Calculated properties

* (-111)-oriented monoclinic HfO2 after surface hydroxylation (2.3 × 10¹⁴ terminal and 2.3 × 10¹⁴ bridging OH groups/cm²), surface Hf atom (bonded to 6 O, and to O of the adsorbate; 1.6 Å below the adsorbate-free surface's top heavy atom) beside the adsorbed product of the step Ru(dmbd)(CO)3 → Ru(dmbd)(CO)2* + CO (dmbd = 2,3-dimethylbutadiene), adsorbate coverage of 0.76 per nm²: r2SCAN+rVV10 (remark: the product may have lower forms) shortest Hf-O bond distance 2.04 angstrom, maximum Hf–O bond length 2.23 angstrom, Hf(surface)-O(adsorbate) bond distance 2.40 angstrom